Calculations on In2ZnMg6 [P-62m] with rev-vdW-DF2 yield a density of electronic states g(E) within roughly 0.2 eV on either side of the Fermi level of 0.453 states/eV per atom. Calculations on a (10-10) slab of Al3PtY3Si2 [P-62m] (film 11.8 angstroms in thickness) with DFT-HSE06 (remark: doubtful: it includes the strain energy of another functional's geometry) yield a specific surface energy of 1.18 J/m^2. Calculations on Sn2Al19Pt28La7 [P-1] (mid pair) with PET-OMat-S (machine-learned potential) yield a pair interaction energy E_int (negative values indicate attraction) of -0.086 eV. With TM, we obtain for the (101) surface of Mg2TiAu3 [P4/mmm] (6.0 Å film) a maximum local spin moment of 0.757 μ_B. Calculations on an In_{Ge} center in Ti2Ge [I4/mcm] (site fraction 1/8) with DFT-r2SCAN yield an energy of substitution of 2.25 eV. With DFT-PBEsol, we obtain for a Hg_{Al} center (next to 1 As and 3 P) in Al6P5As [C222] (site fraction 1/24) an energy of substitution of 2.27 eV. Calculations on a Ga_{Zn} center (4-fold site) in Zn3LaN3 [P63/mmc] (site fraction 1/18) with mBEEF (remark: doubtful) yield a total magnetic moment per cell of 0.500 μ_B and a maximum local spin moment of 0.078 μ_B. Calculations on an Ag_{V} center in VTaO5 [Pnma] (site fraction 1/4) with DFT-r2SCAN yield a total magnetic moment per cell of 2 μ_B and a maximum local spin moment of 0.435 μ_B.